{"formula": "orthorhombic Ag3Au5", "sg": "Amm2", "xc": "EAM (force field)", "K_0 [GPa]": 143}
{"formula": "tetragonal MgTaGe", "sg": "P4/nmm", "xc": "PBEsol", "K_0 [GPa]": 105}
{"formula": "Ca4PoTe3", "sg": "Pm-3m", "xc": "LDA", "K_0 [GPa]": 43}
{"formula": "orthorhombic SrAu2GaSn", "sg": "Imm2", "xc": "r2SCAN", "K_0 [GPa]": 64}
{"formula": "trigonal ordered SnSi1.5Ge0.5C2", "sg": "P3m1", "xc": "PET-MAD-S 1.6 (machine-learned potential)", "K_0 [GPa]": 142}
{"formula": "orthorhombic ZrPtGeSi", "sg": "Pmn21", "xc": "PBEsol", "K_0 [GPa]": 103}
{"formula": "orthorhombic Ta6NiPt3", "sg": "Amm2", "xc": "PET-OMat-S (machine-learned potential)", "K_0 [GPa]": 212}
{"formula": "tetragonal SrMgO2", "sg": "P4/mmm", "xc": "MACE-MPA-0 (machine-learned potential)", "K_0 [GPa]": 102}
{"formula": "rhombohedral HgGa4As4S", "sg": "R3m", "xc": "PET-OMAD-S (machine-learned potential)", "K_0 [GPa]": 62}
{"formula": "tetragonal ordered Fe3Sn0.5Ge0.5", "sg": "P4/mmm", "xc": "PET-OMat-S (machine-learned potential)", "K_0 [GPa]": 115}
{"formula": "monoclinic Li2TlAlSe2S2", "sg": "C2", "xc": "MACE-MPA-0 (machine-learned potential)", "K_0 [GPa]": 35}
{"formula": "tetragonal W2IrCo", "sg": "P4/mmm", "xc": "PET-OMat-S (machine-learned potential)", "K_0 [GPa]": 297}
{"formula": "Mg2BiS", "sg": "R-3m", "xc": "SevenNet-l3i5 (machine-learned potential)", "K_0 [GPa]": 53}
{"formula": "tetragonal LaAg4In2", "sg": "I4/mmm", "xc": "PET-MAD-S 1.6 (machine-learned potential)", "K_0 [GPa]": 70}
{"formula": "cubic LiZrRhSn", "sg": "F-43m", "xc": "SevenNet-l3i5 (machine-learned potential)", "K_0 [GPa]": 130}
{"formula": "Hf2MoNi", "sg": "P4/mmm", "xc": "PBEsol", "K_0 [GPa]": 165}